InGaTe2, sheet
functional: PBE
remark: without LO-TO splitting
highest optical phonon frequency at Γ: 238 cm^-1

Sn5Si3 in P-43m
functional: PET-OMat-S (machine-learned potential)
remark: without LO-TO splitting
highest optical phonon frequency at Γ: 317 cm^-1

C15 ScNi2
functional: PBEsol
remark: without LO-TO splitting
highest optical phonon frequency at Γ: 342 cm^-1

TiS2 (titanium(IV) sulfide) in P6_3/mmc, -0.5% [0001] uniaxial strain
functional: GFN1-xTB (tight binding)
remark: doubtful: it relaxed to a cell whose proportions differ from the given one's by over 8%; without LO-TO splitting
highest optical phonon frequency at Γ: 365 cm^-1